Calculated properties

Within r²SCAN, for its lowest face, Ta7AlC8 in Fm-3m, No. 225 is found to have a surface energy of 1.64 J/m² and a work function of 3.62 eV. Within r²SCAN+rVV10, for its lowest face, BaAc7Sb5Te2Se in P4/mmm is found to have a surface energy of 0.48 J/m² and a work function of 1.93 eV. Within r²SCAN, for its lowest face, ZrTaC2 in R-3m, No. 166 is found to have a surface energy of 1.67 J/m² and a work function of 3.44 eV. Within r²SCAN, for its lowest face, CsSi27Sb3 in P-31m is found to have a surface energy of 0.13 J/m² and a work function of 2.01 eV. Within r²SCAN+rVV10, for its lowest face, RbY21Ni14Si14Cl14 in P-3, No. 147 is found to have a surface energy of 0.10 J/m² and a work function of 2.80 eV. Within r²SCAN+rVV10, for its lowest face, ordered Nd2Te0.5Se2.5 in I-4, No. 82 (remark: 4f levels left out) is found to have a surface energy of 0.70 J/m² and an ionisation energy of the face of 4.82 eV. Hf5Au2B8 in P-3m1, No. 164 was studied in PBEsol, for its lowest face, where its surface energy equals 1.04 J/m² and its work function equals 4.08 eV. brookite titanium(IV) oxide in Pbca, No. 61 was studied in r²SCAN, for its lowest face, where its surface energy equals 0.87 J/m² and its ionisation energy of the face equals 7.65 eV. Within r²SCAN, for its lowest face, BeCN2 in P-3c1, No. 165 is found to have a surface energy of 0.37 J/m² and an ionisation energy of the face of 5.85 eV. WMo2Ni3Pd3 in Pmmn, No. 59 was studied in r²SCAN, for its lowest face, where its surface energy equals 2.11 J/m² and its work function equals 4.99 eV. Within r²SCAN+rVV10, for its lowest face, Rb11Al10Si10 in I4/m, No. 87 is found to have a surface energy of 0.07 J/m². La3Mg3HfTaO12 in Ia-3, No. 206 was studied in r²SCAN, for its lowest face, where its surface energy equals 1.42 J/m². Within r²SCAN, for its lowest face, Sc4ON3 in Pm-3m is found to have a surface energy of 1.37 J/m² and a work function of 1.86 eV. Within r²SCAN, for its lowest face, copper(I) antimonide in P-3, No. 147 is found to have a surface energy of 0.02 J/m² and a work function of 4.39 eV. Within r²SCAN, for its lowest face, KYPt4 in R-3m, No. 166 is found to have a surface energy of 0.67 J/m² and a work function of 2.22 eV. Within r²SCAN, for its lowest face, Co2Pt9 in P-3m1, No. 164 is found to have a surface energy of 0.98 J/m² and a work function of 4.98 eV. K3Mo4O12 in R-3, No. 148 was studied in r²SCAN+U, for its lowest face, where its surface energy equals 0.24 J/m² and its ionisation energy of the face equals 5.35 eV. Hf11Sn2N10 in P-6m2, No. 187 was studied in r²SCAN, for its lowest face, where its surface energy equals 0.33 J/m² and its work function equals 4.94 eV. Within r²SCAN, for its lowest face, VSi4 in C222, No. 21 is found to have a surface energy of 0.28 J/m² and a work function of 4.53 eV. NaTlCaLu4O8 in P2/c, No. 13 was studied in r²SCAN, for its lowest face, where its surface energy equals 0.11 J/m² and its ionisation energy of the face equals 5.56 eV. Within r²SCAN, for its lowest face, RbW30Mo12Bi4 in P4/mmm, No. 123 is found to have a surface energy of 0.26 J/m² and a work function of 1.73 eV. Within PBEsol, for its lowest face, La4PdCu2Si3HCl in R3m is found to have a surface energy of 0.35 J/m² and a work function of 3.36 eV. Within r²SCAN+rVV10, for its lowest face, RbY7Te20 in C2221, No. 20 is found to have a surface energy of 0.18 J/m² and an ionisation energy of the face of 3.92 eV. CsBaMnCrN4 in Pbcm, No. 57 was studied in r²SCAN, for its lowest face, where its surface energy equals 0.14 J/m² and its ionisation energy of the face equals 1.10 eV.